Computed values

1. O at a subsurface interstitial site of W(100), areal oxygen concentration 1.2 nm⁻², lowest-energy configuration with the atom 2.15–4.3 Å below the surface: rev-vdW-DF2 (remark: this method missed its lab check on pure metals) absorption energy E_abs (O from gaseous H2O minus H2, negative values exothermic) 2.66 eV, ΔE relative to on-surface O 4.47 eV
2. α-cristobalite SiO2(101) with 4.9 × 10¹⁴ F atoms per cm², etch step (*O)2SiF2 + Cl(g) → (*O)SiClF2 + *O• (Cl• breaking the Si-O back bond, from the Si side; once the site has reacted with 1 HF), cell area 1.63 nm²: transition-state theory on HSE06-D3(BJ)//r²SCAN+rVV10 with a ωB97M-V cluster correction (remark: r2SCAN+rVV10 missed its lab check on barriers; semilocal DFT tends to lower or remove radicals' barriers) log10 k (k in s⁻¹) at 25 °C, starting from the adsorbed state -17.4, log10 k (k in s⁻¹) at 250 °C, starting from the adsorbed state -4.6
3. 4H-SiC (P63mc), phosphorus–beryllium complex (PSi–BeSi), 4H polytype, charge 0, spin 1/2, on the hexagonal site of Si and the quasi-cubic site of Si, about C1 symmetry, nucleus: P with 4 C at 1.78 to 1.84 Å, part of the defect, 4.51 Å from the atom with the most spin: r²SCAN on HSE06 geometries Voronoi spin population of the atom 0.003 electrons
4. (100)-oriented Si0.5Ge0.5 with a bare surface (tilted dimers, p(2×2) superstructure), Si atom (bonded to 2 H and 2 I) of intact adsorbed SiH2I2, adsorbed at an areal density of 0.82/nm²: r²SCAN on r²SCAN+rVV10 geometries (remark: one random arrangement of the alloy; at best metastable, as a reacted form is lower; less sure, as electrons probably drifted into a level that the hole pulls down) Bader charge on Si in the core-hole state, including the charge of the hole 0.98 e, ΔN_Bader of the adsorbate (core-hole state minus ground state, overestimates charge transfer) 0.39
5. otherwise H-terminated Si(110), band of the bend of SiH bonded to three Si (4 modes per cell) at the reacting site before the step Si2H5* → SiH* + SiH4(g) (at two bonded surface atoms (Si-Si2H5 and Si-H)), simulation cell of 1.3 nm²: r²SCAN+rVV10 (remark: not checked against measurements) IR intensity per cell from the dynamic dipole normal to the surface 2.8 km/mol
6. gaseous TaF4(NCO), name: tetrafluoro(isocyanato)tantalum: G0W0@ωB97X-D3(BJ)//ωB97X-D3(BJ) (remark: not checked against measurements) negative of the energy of occupied level 7 relative to vacuum, counted from the highest, degenerate levels grouped 17.2 eV, negative of the energy of occupied level 8 relative to vacuum, counted from the highest, degenerate levels grouped 17.3 eV, negative of the energy of occupied level 9 relative to vacuum, counted from the highest, degenerate levels grouped 17.4 eV, negative of the energy of occupied level 10 relative to vacuum, counted from the highest, degenerate levels grouped 17.4 eV, negative of the energy of occupied level 11 relative to vacuum, counted from the highest, degenerate levels grouped 17.8 eV, negative of the energy of occupied level 12 relative to vacuum, counted from the highest, degenerate levels grouped 18.2 eV
7. reaction Ru(tmm)* → Ru(CH2C(CH)CH2)* + H* on Al/Ru-terminated RuAl(110), tmm: trimethylenemethane: r²SCAN+rVV10//rev-vdW-DF2 (remark: this method puts whole depositions too far uphill; the slab's lower magnetic state isn't used) reaction energy with each species adsorbed separately -0.26 eV
8. monoclinic HfO2, zirconium–niobium complex (ZrHf–NbHf), charge -1, spin 1, about C1 symmetry, nucleus: Nb with 7 O at 2.11 to 2.28 Å, part of the defect and with the most spin: r²SCAN on HSE06 geometries Voronoi spin population of the atom 1.428 electrons
9. Ge-doped layered hexagonal ZnO with charge-compensating cation vacancies (Ge on 4.17%, vacancies on 4.17% of cation sites), layers held flat, zero external stress, random alloy modelled by one Zn44Ge2O48 SQS: DFT-r2SCAN (remark: not checked against measurements) a lattice parameter 3.415 Å, cell parameter c 4.458 Å
10. a-GaZnO (Ga:Zn = 1:1), Ga atom (bonded to 5 O; 3.95 Å from the defect) at an O vacancy holding one H (charge +1; as H on metal; the missing O was bonded to 1 Ga and 3 Zn; nearest metals Zn at 1.9 Å, Zn at 1.9 Å, Ga at 2.0 Å, Zn at 2.4 Å and Zn at 3.7 Å): DFT-r2SCAN (remark: not checked against measurements; a learned potential made the glass; without the cell's charged background, about 0.2 eV higher per unit of positive charge; with the core hole its sign may differ) initial-state Ga 1s core-level binding energy shift relative to the Ga average in the defect-free film -0.19 eV, Ga 1s binding energy shift in the initial-state approximation, relative to the same atom without the defect 0.15 eV
11. underdense amorphous InGaZnO4 of density 4.75 g/cm³, O atom (bonded to 1 In, 1 Ga and 1 Zn; 3.73 Å from the defect) at two interstitial H from a split H2 (charge 0; as one H on metal and a hydroxyl; the metals nearest to either H are Zn at 1.9 Å, In at 1.9 Å, Ga at 2.4 Å, In at 2.5 Å and Zn at 3.2 Å): LAK on r²SCAN geometries (remark: such values missed their lab check; a learned potential made the glass) C_Q(¹⁷O) 4.14 MHz
12. the reaction SiF3CH3* → SiF2CH3* + F* on Co/Si-terminated CoSi2(110): r²SCAN+rVV10//rev-vdW-DF2 (remark: not checked against measurements) reaction energy with each species adsorbed separately -0.22 eV
13. a-Al2O3 (7.2 F/nm²), F atom (bonded to C; F-C 1.30 Å; one of 4 alike) of intact adsorbed hexafluorobutadiene, adsorbed at an areal density of 0.90/nm²: r²SCAN ΔSCF on r²SCAN+rVV10 geometries (remark: its lab check passed, but had no case like this; one small patch, and a learned potential made the glass; the surface is metastable, as it has a lower form) BE(F 1s) relative to E_vac of the surface prior to adsorption (single-line experimental calibration) 694.85 eV
14. β-Si3N4(0001) with 6.0 F and 6.0 NH per nm², ligand transfer F* + SiCl3(CH3) → Cl* + SiFCl2(CH3), which hands Cl to a top Si atom (originally bonded to 3 N and 1 F), 1.50 nm² cell: ωB97M-V//r²SCAN+rVV10 with a CCSD(T) cluster correction (remark: r2SCAN+rVV10 missed its lab check on barriers) forward activation barrier starting from the adsorbed reactant 2.47 eV, energy of the transition state relative to the isolated reactants 2.02 eV, Ea,rev (from the adsorbed products) 2.40 eV, overall activation energy with desorption included, taken as the largest climb from any state to a later one 2.47 eV
15. Si dangling bond bonded to two Si atoms and one Ge atom near the SiO2/strained Si0.5Ge0.5(001) interface, Si0.5Ge0.5 at the in-plane lattice constant of Si, 0.8 Å into the Si0.5Ge0.5 from interface 2, total charge 0, reaction: Si-H + H′2 → Si-H′ + HH′: r²SCAN+rVV10 (remark: one path at one site in one model; the same calculation in HSE06 missed its lab check) relative energy of the initial configuration (zero: neutral passivated defect alone + gaseous H2) 0.16 eV, ΔETS relative to a lone neutral passivated DB and H2 gas 2.50 eV, FS energy vs. lone neutral passivated center and H2(g) 0.54 eV
16. AlN(0001) with 3/4 ML of F (1 ML = one per top-layer Al atom), surface Al atom (bonded to 3 N; 1.9 Å below the adsorbate-free surface's top heavy atom) beside intact adsorbed InMe3, adsorbed at an areal density of 1.00/nm²: r²SCAN ΔSCF on r²SCAN+rVV10 geometries (remark: its lab check passed, but had no case like this; the slab has an unscreened polarization field; partly dissociated, with a bond stretched by over 18%; the slab's own field lowers the top's lines by roughly 0.55 eV against the substrate's; at best metastable, as a reacted form is lower; a bond of the surface opens) ΔBE(Al 2p3/2) vs. the substrate peak 0.59 eV, initial-state component of the Al 2p3/2 binding energy shift with respect to the substrate line 0.56 eV
17. wurtzite GaN (P63mc), lithium–germanium complex (LiGa–GeGa), charge 0, spin 1/2, about Cs symmetry, nucleus: Ga with 4 N at 1.93 to 1.96 Å, 1.94 Å from the atom with the most spin, mean of 2 alike: DFT-HSE06 (remark: the isotropic part lacks core polarization) isotropic hf interaction constant a of ⁶⁹Ga -94.0 MHz, axial hyperfine coupling constant b of ⁶⁹Ga (with A∥ = a + 2b) 0.41 MHz
18. ZrHfO4 (Pc), tungsten–carbon complex (WHf–CO), polar orthorhombic phase, Hf and Zr in alternate (001) planes, charge -1, at a 3-fold site of O, C1 symmetry, atom: the defect's C, with 1 W, 2 Zr and 1 O as neighbours: DFT-r2SCAN highest single-atom vibrational wavenumber with all other atoms frozen 998 1/cm, single-atom vibrational frequency along the axis of intermediate stiffness with all other atoms frozen 677 1/cm, single-atom vibrational frequency in the softest direction with all other atoms frozen 356 1/cm
19. amorphous mixed oxide of indium, gallium and zinc in the atomic proportions 3:2:1, H atom (neighbours Zn at 1.74 Å (which has 4 O), Zn at 1.80 Å (4 O); nearest O at 2.55 and 2.60 Å) at an O vacancy with one H 2.8 Å away (charge 0; as H on metal; the missing O was bonded to 1 In, 1 Ga and 2 Zn; the metals nearest to the vacant site are Ga at 2.0 Å, In at 2.0 Å, Zn at 2.2 Å, Zn at 2.5 Å and In at 3.6 Å): DFT-r2SCAN (remark: not checked against measurements; a learned potential made the glass; it may ionize in a larger cell; this form is never the stable one in HSE06) isotropic ¹H HFCC 110 MHz, smallest-magnitude principal value of the ¹H hyperfine tensor 108 MHz, intermediate-magnitude principal value of the ¹H hyperfine tensor 108 MHz, ¹H hyperfine interaction along the principal axis of strongest coupling 113 MHz
20. protolytic elimination of H2 from SiH2I2 + PH3 to form PH2SiHI2 in the gas phase: ωB97M-V//ωB97X-D3(BJ) Eckart-barrier tunneling enhancement factor at the highest saddle point at 100 °C 15, Eckart-barrier tunneling enhancement factor at the highest saddle point at 200 °C 3.7, Eckart-barrier tunneling enhancement factor at the highest saddle point at 300 °C 2.3, Eckart-barrier tunneling enhancement factor at the highest saddle point at 400 °C 1.8
21. adsorbate-free Ti(0001) surface, ordered monolayer of the carboxylic acid C11H5F17O2 (R-COOH → RCOO* + ½ H2, R = 1H,1H,2H,2H-perfluorodecyl), molecules packed at 2.25 per nm², 1 to a cell: r²SCAN+rVV10 on rev-vdW-DF2 geometries (remark: not checked against measurements; r2SCAN+rVV10's magnetism here may be an artefact) work function of the bare surface 4.63 eV
22. MoP (P-6m2), Cl trapped at a vacancy of P, Cl next to 6 Mo and 2 P: DFT-r2SCAN (remark: rough, from a coarse k-mesh) defect relaxation volume 2.0 Å^3
23. a-SnO2, one Ne atom, at one cell's bottleneck, in a ring of 5 Sn and 5 O atoms, centred 1.64 Å from the nearest atom of the undisturbed glass, closest contact Ne to O 2.19 Å: rev-vdW-DF2 on r²SCAN+rVV10 geometries (remark: not checked against measurements; a learned potential made the glass) permeation barrier (highest point on the lowest-barrier path through the glass, relative to the free gas) 2.95 eV, diffusion energy barrier ΔE_diff (top of the easiest pathway through the glass, with the lowest-energy site as zero) 2.23 eV
24. substitutional Sc at the Mo site 1.5 Å below the Si-terminated Mo3Si(110) surface: rev-vdW-DF2 (remark: this method missed its lab check on pure metals) energy to replace one molybdenum atom with scandium using the elemental solids as reservoirs -0.12 eV, energy of segregation from the corresponding site 4.1 Å deep to this site (negative if favorable) -0.01 eV
25. a-InZnO (In:Zn = 1:1), O atom (bonded to 4 In; 3.27 Å from the defect) at interstitial H (charge -1; as H on metal; nearest metals Zn at 1.6 Å, Zn at 1.6 Å, In at 2.9 Å, In at 2.9 Å and In at 3.2 Å): HSE06 on r²SCAN geometries (remark: such values missed their lab check; a learned potential made the glass; usually not the lowest form at this charge; includes a lasting rearrangement of the glass) C_Q(¹⁷O) -1.96 MHz
26. reaction Ir(EtCp)(cod)* → Ir(cyclo[CCH2CH2CHCHCH2CH2CH])(EtCp)* + H* on Ir(211) precovered with 7.7 O per nm², 1.82 nm² cell, cod: 1,5-cyclooctadiene: RPBE//rev-vdW-DF2 (remark: the barrier may be too high, as the path starts above the reactants' lowest state; any barrier to entering the layer is left out) transition-state energy relative to the gas-phase reactant 2.40 eV
27. the reaction HCHO* → HCO* + H* on Ru(0001) precovered with 1.9 (EtCp) per nm², 1.59 nm² cell: optB88-vdW//rev-vdW-DF2 (remark: the same calculation in rev-vdW-DF2 missed its lab check on clean surfaces' barriers; an adsorbed state may be short-lived) reverse activation barrier from the separately adsorbed products 0.43 eV
28. V_O defect in a stack of m-HfO2(010) sandwiched between TiN(001) electrodes, with added O at an areal density of 7.5 nm⁻², 4-fold Hf-coordinated site in m-HfO2, 4.5 Å from the electrode's outermost plane at interface 2, 9.4×10¹³ cm⁻²: DFT-r2SCAN (remark: one site in one model; includes a wider rearrangement of the stack; only its sign was checked against measurements) electron barrier shift (positive for an increase in effective work function) -0.60 eV
29. α-AlF3(11-20), reaction AlBr2* + F* → Al vacancy + AlFBr2(g) at a top Al atom (originally bonded to 5 F), cell area 1.39 nm²: r²SCAN+rVV10 (remark: not checked against measurements; a state may be metastable) desorption energy of the etching product 3.66 eV
30. vacuum-separated ZrO2 (001) slab containing 6 cation layers and constructed from the monoclinic structure (space group P21/c), 2×1, bare, 1 Y for Zr and 1 interstitial H per cell (54 Å²), dopants in the middle layers of the film: one-shot HSE06 on r²SCAN+rVV10 orbitals and geometries (remark: not checked against measurements) incorporation energy of Y from bixbyite Y2O3 and H2O, with monoclinic ZrO2 as by-product 0.183 eV per Y
31. β-Ga2O3 (C2/m), In on Ga's site next to Zn on Ga's site, charge 0, spin 1/2, on the Ga site with 4 O at a mean 1.84 Å and the Ga site with 6 O at a mean 2.00 Å, about Cs symmetry, nucleus: In with 6 O at 2.07 to 2.20 Å, part of the defect, 3.7 Å from the atom with the most spin: DFT-HSE06 CQ(¹¹⁵In) 123 MHz, EFG asymmetry (Vxx − Vyy)/Vzz 0.28, Voronoi spin population of the atom 0.000 electrons
32. 2H-MoS2, tungsten–carbon complex (WMo–CS), 2H polytype, at the measured lattice, charge 0, Cs symmetry, local vibrational mode: the 2nd highest of 3: RPBE vibrational frequency in the harmonic approximation 605 1/cm